Simulation summary

cubic cesium lithium chromium oxide (CsLiCrO4) (#216) by HSE06 with independent particles, at long wavelengths → long-wave birefringence by independent particles on HSE06's bands 0.000, long-wave refractive index by independent particles on HSE06's bands 1.76